Computed values

compound, case, functional, remark, segregation energy from a substitutional site in bulk WSi2 (negative if bound) [eV]
Al on the W site at the (112)[1-10] symmetric tilt grain boundary in C11b WSi2, "substituting on the most open W site, one solute atom per 0.82 nm²", r²SCAN, not checked against measurements, -1.36